Computed values

Sc2GaAl [Amm2] by r²SCAN => crystallographic density D_x 3.92 g cm⁻³, decomposition energy (negative if stable) 51 meV/atom, atomization energy per atom 4.17 eV per atom, DOS(E_F) 0.62 per eV per atom
LaAlGe [I41md] by r²SCAN => crystallographic density D_x 5.60 g cm⁻³, DOS(E_F) 0.11 per eV per atom
CsCuAu2S2 [C2/m] by r2SCAN+rVV10 => crystallographic density D_x 6.68 g cm⁻³, decomposition energy (negative if stable) 10 meV/atom, atomization energy per atom 3.67 eV per atom
TiW5Tc2 [Pn-3m] by r²SCAN => crystallographic density D_x 15.65 g cm⁻³, atomization energy per atom 7.26 eV per atom, DOS(E_F) 0.407 per eV per atom